Simulation summary

Crystal & Symmetry & System & Method & Result & experimental value \\
\hline
CaSrP$_4$O$_8$ & Cm & - & r2SCAN+D3(BJ) & threshold energy for strong absorption (10 per micrometer) 3.924 eV; spectral reflectance at 589 nm 10.66 %; real part of the complex refractive index at 589 nm 1.970; k at 589 nm 0.000; real part of the complex refractive index at 193 nm 2.118; k at 193 nm 0.473 & - \\
orthorhombic germanium monosulfide & Pnma & +3.6% [010]/[001] shear strain & r2SCAN+rVV10 & threshold energy for strong absorption (10 per micrometer) 2.137 eV; spectral reflectance at 589 nm 39.26 %; real part of the complex refractive index at 589 nm 4.318; real part of the complex refractive index at 193 nm 1.576; k at 193 nm 2.767 & unstrained GeS (Pnma): refractive index 3.48 (at 589 nm) \\
PtSnSr$_2$O$_6$ & Fm-3m & - & r²SCAN & threshold energy for strong absorption (10 per micrometer) 2.933 eV; spectral reflectance at 589 nm 17.40 %; k at 589 nm 0.096; real part of the complex refractive index at 193 nm 1.701; k at 193 nm 0.908 & - \\
O3-ScNaO$_2$ & R-3m & +2.25% [0001]/[1-100] shear strain & HSE & threshold energy for strong absorption (10 per micrometer) 6.578 eV; spectral reflectance at 589 nm 8.353 %; real part of the complex refractive index at 589 nm 1.813; k at 589 nm 0.000; real part of the complex refractive index at 193 nm 2.493; k at 193 nm 0.016 & - \\
HgMg$_3$Se$_2$Te$_2$ & Amm2 & - & sX-LDA & threshold energy for strong absorption (10 per micrometer) 2.550 eV; spectral reflectance at 589 nm 21.25 %; real part of the complex refractive index at 589 nm 2.690; k at 589 nm 0.215; real part of the complex refractive index at 193 nm 2.155; k at 193 nm 1.845 & - \\
HfK$_2$HF$_5$ & Amm2 & at 8 GPa & GGA-PBEsol & threshold energy for strong absorption (10 per micrometer) 5.502 eV; spectral reflectance at 589 nm 6.668 %; real part of the complex refractive index at 589 nm 1.696; k at 589 nm 0.000; real part of the complex refractive index at 193 nm 1.485; k at 193 nm 0.424 & - \\
AgBaAsO$_4$ & P-42c & - & r²SCAN & threshold energy for strong absorption (10 per micrometer) 4.864 eV; spectral reflectance at 589 nm 7.738 %; real part of the complex refractive index at 589 nm 1.771; k at 589 nm 0.000; real part of the complex refractive index at 193 nm 1.997; k at 193 nm 0.494 & - \\
As$_3$AuO$_6$ & C2/m & at 2 GPa & r²SCAN & threshold energy for strong absorption (10 per micrometer) 3.253 eV; spectral reflectance at 589 nm 17.56 %; real part of the complex refractive index at 589 nm 2.441; k at 589 nm 0.053; real part of the complex refractive index at 193 nm 2.006; k at 193 nm 1.017 & - \\
Hg$_3$Mg$_2$Te$_5$ & I-4m2 & - & HSE & threshold energy for strong absorption (10 per micrometer) 2.138 eV; spectral reflectance at 589 nm 29.15 %; real part of the complex refractive index at 589 nm 3.280; k at 589 nm 0.446; real part of the complex refractive index at 193 nm 1.940; k at 193 nm 2.064 & - \\
AgGaKFrCl$_6$ & F-43m & - & HSE & threshold energy for strong absorption (10 per micrometer) 4.668 eV; spectral reflectance at 589 nm 8.710 %; real part of the complex refractive index at 589 nm 1.837; k at 589 nm 0.000; real part of the complex refractive index at 193 nm 2.075; k at 193 nm 0.387 & - \\
cubic antiperovskite Ca$_3$GeO & - & +3% biaxial strain parallel to (001), zero out-of-plane strain & HSE12s & threshold energy for strong absorption (10 per micrometer) 1.187 eV; spectral reflectance at 589 nm 35.33 %; real part of the complex refractive index at 589 nm 3.402; k at 589 nm 1.290; real part of the complex refractive index at 193 nm 1.202; k at 193 nm 1.471 & - \\
Mg5S4Te & I-4 & - & TASK & threshold energy for strong absorption (10 per micrometer) 5.666 eV; spectral reflectance at 589 nm 9.844 %; real part of the complex refractive index at 589 nm 1.914; k at 589 nm 0.000; real part of the complex refractive index at 193 nm 2.819; k at 193 nm 0.376 & - \\
MgSr$_2$Cl$_6$ & C2/m & - & GGA-PBEsol & threshold energy for strong absorption (10 per micrometer) 5.742 eV; spectral reflectance at 589 nm 9.894 %; real part of the complex refractive index at 589 nm 1.918; k at 589 nm 0.000; real part of the complex refractive index at 193 nm 2.618; k at 193 nm 0.443 & - \\
InMg$_2$SbO$_6$ & R3 & +2% axial strain along [0001] at fixed cross-section & HSE & threshold energy for strong absorption (10 per micrometer) 5.036 eV; spectral reflectance at 589 nm 8.566 %; real part of the complex refractive index at 589 nm 1.828; k at 589 nm 0.000; real part of the complex refractive index at 193 nm 2.063; k at 193 nm 0.357 & - \\
Hf3ZrSe8 & R-3m & - & HSE06+D3(BJ) & threshold energy for strong absorption (10 per micrometer) 2.131 eV; spectral reflectance at 589 nm 38.23 %; real part of the complex refractive index at 589 nm 4.198; k at 589 nm 0.408; real part of the complex refractive index at 193 nm 2.129; k at 193 nm 1.811 & - \\
strontium chromate & Pnma & - & GGA-PBEsol & threshold energy for strong absorption (10 per micrometer) 2.805 eV; spectral reflectance at 589 nm 19.28 %; real part of the complex refractive index at 589 nm 2.566; k at 589 nm 0.000; real part of the complex refractive index at 193 nm 2.120; k at 193 nm 1.613 & SrCrO4 (P21/c): refractive index 2.01 \\
As$_4$GeS$_8$ & F-43m & at 1.5 GPa & GGA-PBEsol & threshold energy for strong absorption (10 per micrometer) 1.589 eV; spectral reflectance at 589 nm 39.39 %; real part of the complex refractive index at 589 nm 4.272; k at 589 nm 0.631; real part of the complex refractive index at 193 nm 1.313; k at 193 nm 2.209 & - \\
Au2InAlSSe3 & P1 & - & TASK & threshold energy for strong absorption (10 per micrometer) 3.431 eV; spectral reflectance at 589 nm 19.16 %; real part of the complex refractive index at 589 nm 2.557; k at 589 nm 0.000; real part of the complex refractive index at 193 nm 2.099; k at 193 nm 1.656 & - \\
TiSeS$_4$ & P2/m & -2.4% (100) biaxial strain & r2SCAN0 & threshold energy for strong absorption (10 per micrometer) 2.030 eV; spectral reflectance at 589 nm 48.97 %; real part of the complex refractive index at 589 nm 5.552; k at 589 nm 0.769; real part of the complex refractive index at 193 nm 1.599; k at 193 nm 3.074 & - \\
In$_6$TeSe$_2$S$_3$ & P3m1 & - & r2SCAN+D3(BJ) & threshold energy for strong absorption (10 per micrometer) 2.747 eV; spectral reflectance at 589 nm 26.09 %; real part of the complex refractive index at 589 nm 3.080; k at 589 nm 0.150; real part of the complex refractive index at 193 nm 1.486; k at 193 nm 1.834 & - \\
H$_4$Pb$_2$CuO$_4$Cl$_2$ & P4mm & - & evGW@r2SCAN & threshold energy for strong absorption (10 per micrometer) 8.264 eV; spectral reflectance at 589 nm 6.676 %; real part of the complex refractive index at 589 nm 1.697; k at 589 nm 0.000; real part of the complex refractive index at 193 nm 1.874; k at 193 nm 0.000 & refractive index 1.98 (diaboleite, single crystal) \\
InSnO3 & P-31m & -2.4% biaxial strain in the (0001) plane, other dimensions held & HSE & threshold energy for strong absorption (10 per micrometer) 4.038 eV; spectral reflectance at 589 nm 10.86 %; real part of the complex refractive index at 589 nm 1.983; k at 589 nm 0.000; real part of the complex refractive index at 193 nm 1.816; k at 193 nm 0.890 & - \\
AlGa$_3$Se$_3$S & P3m1 & - & rev-vdW-DF2 & threshold energy for strong absorption (10 per micrometer) 2.716 eV; spectral reflectance at 589 nm 28.46 %; real part of the complex refractive index at 589 nm 3.284; k at 589 nm 0.097; real part of the complex refractive index at 193 nm 1.915; k at 193 nm 2.337 & - \\
gallium trichloride & P-1 & - & HSE06+D3 & threshold energy for strong absorption (10 per micrometer) 6.416 eV; spectral reflectance at 589 nm 6.033 %; real part of the complex refractive index at 589 nm 1.651; k at 589 nm 0.000; real part of the complex refractive index at 193 nm 2.100; k at 193 nm 0.151 & - \\